Crystal  System  Method  Result
the first transition state in the aqueous cleavage of the Ta-O bond of TaO(OH)2-OTaO(OH)2 (a cluster model of Ta2O5) by oxalic acid  3 further explicit waters, etchant at 1 mol/L, a path on which the metal first binds the new group; at this point: Ta-O forms  B3LYP-D4/C-PCM  Ta–O(leaving group) distance 1.915 angstrom; imaginary frequency (absolute value) 66 cm-1; d(Ta–O) of the forming bond 3.017 angstrom; entering group–reaction centre–leaving group angle 75 deg
the gas-phase ligand exchange TaH2(CH3O)3 + SiH4 → TaH3(CH3O)2 + SiH3OCH3  -  ωB97X-D3(BJ)  length of the reacting Ta–O bond in the first reactant 1.88 angstrom; Mayer's bond order for the reacting tantalum-oxygen bond in the first-listed reactant 1.15; Ta partial charge in the first reactant (Hirshfeld scheme) 0.70 e; internuclear distance of the reacting Si–H bond in the second reactant 1.48 angstrom; Mayer bond order in reactant 2 of the Si–H bond involved in the reaction 0.96; Hirshfeld charge on Si in the second reactant 0.29 e
reaction of TaI5 with CH3CH2OH to form Ta(CH3CH2O)I4 and HI in the gas phase  -  ωB97X-D3(BJ)  d(Ta–O) of the new bond in the first product 1.83 angstrom; MBO(Ta–O) for the new bond in the first product 1.29; Hirshfeld charge of Ta in the first product 0.44 e; distance between the newly bonded H and I atoms in the second product 1.61 angstrom; second-product Mayer bond order for the newly created H–I bond 0.99
the transition state in the aqueous cleavage of the Ta-O bond of TaO(OH)2-OTaO(OH)2 (a cluster model of Ta2O5) by water  6 further explicit waters, in pure water, hydrolysis; at this point: Ta-O breaks  B3LYP-D4/C-PCM  Ta–O(leaving group) distance 2.935 angstrom; imaginary frequency (absolute value) 71 cm-1
reaction of TaH2(CH3O)3 with H2 to form TaH3(CH3O)2 and CH3OH in the gas phase  -  ωB97X-D3(BJ)  length of the reacting Ta–O bond in the first reactant 1.88 angstrom; Mayer's bond order for the reacting tantalum-oxygen bond in the first-listed reactant 1.15; Ta partial charge in the first reactant (Hirshfeld scheme) 0.70 e; d(H–H) of the reacting bond in the second reactant 0.76 angstrom; H-H Mayer bond order (reacting bond, second reactant) 1.00